Simulation summary

With DFT-r2SCAN, we obtain for Hf2V2C3 (space group C2/m) an average Bader volume of Hf of 12.9 Å3, an average Bader volume of V of 10.5 Å3 and an average Bader volume of C of 12.6 Å3.

Calculations on CaYZnAl (space group F-43m) with DFT-r2SCAN yield an average Bader volume of Ca of 14.3 Å3, an average Bader volume of Y of 18.9 Å3, an average Bader volume of Zn of 28.2 Å3 and an average Bader volume of Al of 34.6 Å3.